Simulation summary

Compound, Space group, Theory, Result
Pd5Pt2Au5, C2/m, DFT (r2SCAN), "electrons per atom (filled shells, Pd 4d) 9.4; band centre from the Fermi level (filled shells, Pd 4d) -2.15 eV; electrons per atom (filled shells, Pt 5d) 9.1; band centre from the Fermi level (filled shells, Pt 5d) -2.56 eV; electrons per atom (filled shells, Au 5d) 9.7; band centre from the Fermi level (filled shells, Au 5d) -4.01 eV"
WNi4Pd, F-43m, DFT (r2SCAN), "electrons per atom (filled shells, W 5d) 5.0; band centre from the Fermi level (filled shells, W 5d) -3.37 eV; electrons per atom (filled shells, Ni 3d) 8.8; band centre from the Fermi level (filled shells, Ni 3d) -2.37 eV; electrons per atom (filled shells, Pd 4d) 9.2; band centre from the Fermi level (filled shells, Pd 4d) -3.73 eV"
NbO(AsO4), P4/n, DFT (r2SCAN), "electrons per atom (filled shells, Nb 4d) 2.5; band centre from the valence band top (filled shells, Nb 4d) -3.34 eV; electrons per atom (filled shells, As 4s) 0.5; band centre from the valence band top (filled shells, As 4s) -8.71 eV; electrons per atom (filled shells, As 4p) 1.1; band centre from the valence band top (filled shells, As 4p) -4.96 eV"
Rb3Pa3HfSe8, R-3m, r2SCAN+rVV10, "electrons per atom (filled shells, Se 4p) 4.6; band centre from the valence band top (filled shells, Se 4p) -3.71 eV"
Ag6SnBi, P-6m2, DFT (r2SCAN), "electrons per atom (filled shells, Ag 4d) 9.8; band centre from the Fermi level (filled shells, Ag 4d) -4.99 eV; electrons per atom (filled shells, Sn 5s) 1.7; band centre from the Fermi level (filled shells, Sn 5s) -7.39 eV; electrons per atom (filled shells, Sn 5p) 3.2; band centre from the Fermi level (filled shells, Sn 5p) -3.12 eV"
Sr2MgRhO5, Cmc2_1, DFT (r2SCAN), "electrons per atom (filled shells, Rh 4d) 7.0; band centre from the valence band top (filled shells, Rh 4d) -3.18 eV; electrons per atom (filled shells, O 2p) 5.2; band centre from the valence band top (filled shells, O 2p) -2.58 eV"
YZr9O20, P1, DFT (r2SCAN), "electrons per atom (filled shells, Y 4d) 1.2; band centre from the valence band top (filled shells, Y 4d) -2.72 eV; electrons per atom (filled shells, Zr 4d) 1.7; band centre from the valence band top (filled shells, Zr 4d) -3.15 eV; electrons per atom (filled shells, O 2p) 4.9; band centre from the valence band top (filled shells, O 2p) -2.15 eV"
Rb2NaLiSe2, Ibam, r2SCAN+rVV10, "electrons per atom (filled shells, Rb 4p) 6.0; band centre from the valence band top (filled shells, Rb 4p) -10.79 eV; electrons per atom (filled shells, Se 4p) 5.4; band centre from the valence band top (filled shells, Se 4p) -0.79 eV"
VIr3Al2, P4/mmm, DFT (r2SCAN), "electrons per atom (filled shells, V 3d) 3.8; band centre from the Fermi level (filled shells, V 3d) -2.35 eV; electrons per atom (filled shells, Ir 5d) 8.1; band centre from the Fermi level (filled shells, Ir 5d) -3.61 eV; electrons per atom (filled shells, Al 3p) 2.2; band centre from the Fermi level (filled shells, Al 3p) -5.16 eV"
NbMn2Pt3, P4/mmm, DFT (r2SCAN), "electrons per atom (filled shells, Nb 4d) 4.2; band centre from the Fermi level (filled shells, Nb 4d) -2.67 eV; electrons per atom (filled shells, Mn 3d) 5.5; band centre from the Fermi level (filled shells, Mn 3d) -3.39 eV; electrons per atom (filled shells, Pt 5d) 9.0; band centre from the Fermi level (filled shells, Pt 5d) -3.87 eV"
C11H13N3O8, P-1, r2SCAN+rVV10, "electrons per atom (filled shells, N 2p) 3.6; band centre from the valence band top (filled shells, N 2p) -4.44 eV"
Pt5Bi8I3, C2/m, r2SCAN+rVV10, "electrons per atom (filled shells, Pt 5d) 9.0; band centre from the Fermi level (filled shells, Pt 5d) -3.46 eV; electrons per atom (filled shells, Bi 6s) 1.9; band centre from the Fermi level (filled shells, Bi 6s) -10.77 eV; electrons per atom (filled shells, Bi 6p) 2.9; band centre from the Fermi level (filled shells, Bi 6p) -3.23 eV"